Computed values

We ran rev-vdW-DF2 on atomic Al adsorbed on Al/Co-terminated CoAl(110) precovered with 6.6 O per nm² (surface cell area 0.91 nm²) and found that its shortest bond from adsorbate Al to surface Co is 2.56 Å and its shortest bond from adsorbate Al to surface Al is 2.71 Å.